Simulation summary

We ran r2SCAN+rVV10 on BiBr6Li2Tl (R-3, No. 148) and found that its conduction-band effective mass parallel to the ab plane is 0.84 mₑ and its electron effective mass m_e* along the c direction is 0.69 mₑ. We ran r2SCAN+rVV10 on K3AlBi2 (Ibam) and found that its a-axis electron effective mass is 0.11 mₑ, its electron effective mass m_e* along the c direction is 0.12 mₑ and its electron effective mass along [010] is 0.15 mₑ.